Simulation summary

r²SCAN gives an H atom (neighbours Ga at 1.58 Å (which has 3 O), In at 2.13 Å (4 O); nearest O at 2.59 and 2.79 Å) at an O vacancy holding one H (charge 0; as H on metal; the missing O was bonded to 1 In and 2 Ga; nearest metals Ga at 1.7 Å, In at 2.3 Å, Ga at 2.5 Å, Ga at 3.5 Å and Zn at 3.6 Å) in reduced-density amorphous InGaZnO4 (ρ = 5.53 g cm⁻³) (remark: not checked against measurements; a learned potential made the glass; it may ionize in a larger cell; this form is never the stable one in HSE06) an isotropic ¹H HFCC of 55.2 MHz, a smallest-magnitude eigenvalue of the ¹H hyperfine matrix of 51.8 MHz, a ¹H hyperfine interaction along the principal axis of second-strongest coupling of 53.0 MHz and an A_max(¹H) (hyperfine principal value of largest magnitude) of 60.7 MHz.